- (110)-oriented orthorhombic Ti3Ge surface (Cmcm, #63), 10.0 Å thick layer: HSE (remark: doubtful: it includes the strain energy of another functional's geometry) surface energy γ 2.29 J/m²
- (001)-oriented orthorhombic Ti3Rh surface (Cmcm, #63), 13.1 Å thick layer: r2SCAN+SOC (remark: doubtful: it includes the strain energy of another functional's geometry) surface energy γ 2.19 J/m²